DFT results

formula, space group, case, theory, remark, result
"layered hexagonal GaN alloyed with Fe (8.33% of the cation sublattice), flat layers imposed", -, "stress-free, one quasi-random Ga44Fe4N48 cell", r2SCAN+rVV10, not checked against measurements, ΔE vs. wurtzite (B4) 449.5 meV per formula unit
gas-phase protolysis Cu(dmap)2 + HI → Cu(dmap)I + Hdmap, -, "Hdmap: 1-dimethylamino-2-propanol, dmap: 1-dimethylamino-2-propoxide", ωB97X-D3(BJ), -, Cu-I bond length in the first product (bond formed by the reaction) 2.44 Å; Mayer bond order of the new Cu-I bond in the first product 1.02; q_Hirshfeld(Cu) in product 1 0.52 e; r(H–O) for the bond formed in the second product 0.97 Å; Mayer bond order of the second product's new hydrogen–oxygen bond 0.96
H-terminated Si(100)-(2×1) with one H per dimer atom, -, "reaction Si-H* + MnCp2 → Si-Mn(C5H5)* + CpH (ligand exchange on a hydrogen-ended surface), 1.18 nm² cell", HSE06-D3(BJ)//r2SCAN+rVV10, not checked against measurements; a higher saddle may lie on the way; a spin crossing wasn't calculated; its electronic state is in doubt; the path was followed in a higher electronic state; the saddle covers only a later part of the step, ΔE‡ (from the adsorbed state) 1.50 eV; saddle-point energy relative to the separated reactants 1.12 eV; overall energy barrier including desorption (largest rise from any state to a later one) 1.50 eV
adsorbate-free Si0.75Ge0.25(001)-2×1, -, "band of the symmetric Si-H stretch of SiH2 bonded to Si (one mode per cell) at the reacting site after the step Si2H6(g) → Si2H5* + H* (at the two atoms of one dimer (bare Si and bare Si)), 2.4 nm² cell", r2SCAN+rVV10, not checked against measurements; the product may have lower forms, IIR per cell (E ⊥ surface) 4.4 km/mol
gaseous Lu(hmds)(C10H9)2 (C10H9 has SMILES Cc1cc2cccc[c-]2c1), -, "from the crystal with space group P21/c, 4 formula units per primitive cell, hypothetical packing copied from the Gd analogue", rev-vdW-DF2, -, permanent electric dipole moment (μ) 1.17 D; ⟨Lu–N⟩ 2.158 Å; ⟨Lu–C⟩ 2.621 Å
beta-Si3N4, P63/m, "vanadium (V, which isn't a vacancy) on Si's site, charge -1, spin 1, about Cs symmetry, nucleus: N with 2 Si at 1.69 Å and 1 V at 1.94 Å, 1.94 Å from the atom with the most spin", PBEsol on HSE06 geometries, -, a_iso(¹⁴N) -4.79 MHz; dipolar hyperfine coupling T of ¹⁴N (A∥ = A_iso + 2T) 0.08 MHz; net spin within the atom's Voronoi cell 0.035 electrons
cubic Sc2O3, Ia-3, "Br on O's site, in the growth that favours it most, with chemical potentials relative to the elements of -2.74 eV for Br and -6.43 eV for O", r2SCAN with HSE06 band edges, an unsure finite-size correction; not checked against measurements, "E_f(q = +5, EF = E_VBM) -2.99 eV; E_f(q = +4, EF = E_VBM) -2.63 eV"
low quartz (silicon dioxide), -, "complex formed by a Hf-for-Si substitution and a Hf-for-Si substitution, charge +1, spin 1/2, about C1 symmetry", PBEsol on HSE06 geometries, -, N↑ − N↓ summed over all Hf atoms -0.02 electrons; N↑ − N↓ summed over all O atoms 1.02 electrons; N↑ − N↓ summed over all Si atoms 0.00 electrons